Computed values

1. CaPdMnGe2 (I-4m2): SevenNet-0 (machine-learned potential) C44 17.66 GPa, Poisson's ratio (Voigt–Reuss–Hill average) 0.374, vL (polycrystal) 3.890 km/s, vt (polycrystal) 1.743 km/s, θD from the mean sound velocity 220.5 K
2. Zr₄ZnGaC₂ (P-6m2): SevenNet-l3i5 (machine-learned potential) C44 74.07 GPa, Poisson's ratio (Voigt–Reuss–Hill average) 0.285
3. CuInSn (P4/nmm): MACE-MPA-0 (machine-learned potential) C44 13.04 GPa, Poisson's ratio (Voigt–Reuss–Hill average) 0.369, vL (polycrystal) 3.252 km/s, vt (polycrystal) 1.480 km/s, θD from the mean sound velocity 175.8 K
4. Sc₄MoAl₃ (I4/mmm): HSE03 C44 84.34 GPa, Poisson's ratio (Voigt–Reuss–Hill average) 0.237
5. InAl3BAs5 (R3m): PET-OMAD-S (machine-learned potential) C44 30.49 GPa, Poisson's ratio (Voigt–Reuss–Hill average) 0.288, estimated Vickers hardness (empirical correlation) 5.220 GPa, vL (polycrystal) 5.152 km/s, vt (polycrystal) 2.811 km/s, θD from the mean sound velocity 332.8 K
6. Co₃Pd₂ (P-6m2): EAM (force field) C44 50.71 GPa, Poisson's ratio (Voigt–Reuss–Hill average) 0.356
7. MgCd₃SeTe₃ (P3m1): SevenNet-0 (machine-learned potential) C44 9.53 GPa, Poisson's ratio (Voigt–Reuss–Hill average) 0.372, vL (polycrystal) 3.172 km/s, vt (polycrystal) 1.431 km/s, θD from the mean sound velocity 147.9 K
8. chalcopyrite BeGeAs₂: PET-MAD-S 1.6 (machine-learned potential) C44 63.52 GPa, Poisson's ratio (Voigt–Reuss–Hill average) 0.206, vL (polycrystal) 5.352 km/s, vt (polycrystal) 3.256 km/s, θD from the mean sound velocity 395.1 K
9. Zr3NiCu2Al3 (P-62m): SevenNet-l3i5 (machine-learned potential) C44 48.90 GPa, Poisson's ratio (Voigt–Reuss–Hill average) 0.387, vL (polycrystal) 5.087 km/s, vt (polycrystal) 2.184 km/s, θD from the mean sound velocity 288.3 K
10. BaZnS₂ (P4₂/m): GGA-PBEsol C44 18.95 GPa, Poisson's ratio (Voigt–Reuss–Hill average) 0.285, vL (polycrystal) 3.770 km/s, vt (polycrystal) 2.069 km/s, θD from the mean sound velocity 219.6 K, orientationally averaged effective hole mass (harmonic average) 0.783 mₑ
11. PbBi₂Po₄ (R-3m): rVV10 C44 29.89 GPa, Poisson's ratio (Voigt–Reuss–Hill average) 0.276
12. InAl₃As₃Sb (R3m): PET-OMAD-S (machine-learned potential) C44 25.66 GPa, Poisson's ratio (Voigt–Reuss–Hill average) 0.287, estimated Vickers hardness (empirical correlation) 4.346 GPa, vL (polycrystal) 4.694 km/s, vt (polycrystal) 2.564 km/s, θD from the mean sound velocity 288.4 K
13. Mn3PtS8 (R-3m): rVV10 C44 5.81 GPa, highest spin moment of any atom 2.875 Bohr magnetons, Poisson's ratio (Voigt–Reuss–Hill average) 0.294
14. Zr5Fe4Co (P4/mmm): MACE-MPA-0 (machine-learned potential) C44 37.89 GPa, Poisson's ratio (Voigt–Reuss–Hill average) 0.328, vL (polycrystal) 5.066 km/s, vt (polycrystal) 2.562 km/s, θD from the mean sound velocity 338.9 K
15. PdCu₁₉ (P4/mmm): MACE-MPA-0 (machine-learned potential) C44 79.81 GPa, Poisson's ratio (Voigt–Reuss–Hill average) 0.340
16. Rb₂KTa₃O₉ (P3m1): r²SCAN C44 35.07 GPa, largest normal-mode wavenumber at the simulation cell's Brillouin-zone center 875.8 cm-1, Poisson's ratio (Voigt–Reuss–Hill average) 0.362, vL (polycrystal) 5.158 km/s, vt (polycrystal) 2.397 km/s, θD from the mean sound velocity 341.2 K
17. Sc₃IrGa₅ (P-62m): PET-MAD-S 1.6 (machine-learned potential) C44 76.46 GPa, Poisson's ratio (Voigt–Reuss–Hill average) 0.225, vL (polycrystal) 5.059 km/s, vt (polycrystal) 3.013 km/s, θD from the mean sound velocity 384.2 K
18. Ir₃Zn (I4/mmm): PET-OMAD-S (machine-learned potential) C44 206.0 GPa, Poisson's ratio (Voigt–Reuss–Hill average) 0.288, vL (polycrystal) 5.204 km/s, vt (polycrystal) 2.839 km/s, θD from the mean sound velocity 393.0 K
19. Ta2IrAl3 (P63/mmc): PET-OMat-S (machine-learned potential) C44 101.7 GPa, Poisson's ratio (Voigt–Reuss–Hill average) 0.276, vL (polycrystal) 5.122 km/s, vt (polycrystal) 2.851 km/s, θD from the mean sound velocity 379.2 K
20. BaCdOPo (P6₃mc): PET-MAD-S 1.6 (machine-learned potential) C44 20.69 GPa, Poisson's ratio (Voigt–Reuss–Hill average) 0.303, vL (polycrystal) 3.227 km/s, vt (polycrystal) 1.715 km/s, θD from the mean sound velocity 185.7 K
21. BeAg₂Cl₄ (I-42m): GGA-PBEsol C44 5.80 GPa, largest normal-mode wavenumber at the simulation cell's Brillouin-zone center 548.4 cm-1, Poisson's ratio (Voigt–Reuss–Hill average) 0.417, vL (polycrystal) 2.680 km/s, vt (polycrystal) 1.013 km/s, θD from the mean sound velocity 117.5 K
22. ZrRuFeSn (F-43m): GGA-PBEsol C44 102.6 GPa, Poisson's ratio (Voigt–Reuss–Hill average) 0.280, vL (polycrystal) 5.872 km/s, vt (polycrystal) 3.245 km/s, θD from the mean sound velocity 431.0 K
23. Gd4RhIn (F-43m): r²SCAN C44 25.82 GPa, highest spin moment of any atom 7.527 Bohr magnetons, Poisson's ratio (Voigt–Reuss–Hill average) 0.309
24. Si₅C₃ (I-42m): r²SCAN C44 179.4 GPa, Poisson's ratio (Voigt–Reuss–Hill average) 0.175, estimated Vickers hardness (empirical correlation) 21.64 GPa, vL (polycrystal) 11.11 km/s, vt (polycrystal) 6.972 km/s, θD from the mean sound velocity 986.9 K